Simulation summary

When anatase TiO2 with 4 Zn for Ti and 8 Ta for Ti in 12 formula units (lowest arrangement found, stress-free, space group P-1) is calculated with DFT (PBEsol) (remark: not checked against measurements), the lowest Γ-point optical phonon frequency (36-atom cell, no LO-TO splitting) is 51 cm^-1 and the ω_max(Γ) (optical modes, 36-atom cell, no LO-TO splitting) is 932 cm^-1.

We ran DFT (PBEsol) on a (111) superlattice of perovskite BaTiO3 and BaZrO3 (2 and 2 cation planes in turn, stress-free, space group P1) (remark: not checked against measurements) and found that its lowest Γ-point optical phonon frequency (40-atom cell, no LO-TO splitting) is 43 cm^-1 and its ω_max(Γ) (optical modes, 40-atom cell, no LO-TO splitting) is 802 cm^-1.

When the perovskite polymorph of PbTiO3 ((110) film at +2% biaxial strain, space group P1) is calculated with DFT (PBEsol) (remark: not checked against measurements), the lowest Γ-point optical phonon frequency (20-atom cell, no LO-TO splitting) is 27 cm^-1 and the ω_max(Γ) (optical modes, 20-atom cell, no LO-TO splitting) is 789 cm^-1.